- initially clean α-Al<sub>2</sub>O<sub>3</sub>(0001) after substitution of O by 2 F (2.9 nm⁻²), recoil ejection of F from the surface, outward normal impulse on the fluorine atom, bound to the surface via 2 aluminum neighbors and recessed 0.32 Å from the highest atom, 1.37 nm² simulation cell at 0 K: r²SCAN molecular dynamics (remark: not checked against measurements; the fragment may still share charge with the slab where its flight was stopped) estimated outward kinetic energy E<sub>k</sub> retained by the fluorine atom after ejection by a recoil of 10.07 eV 0.39 eV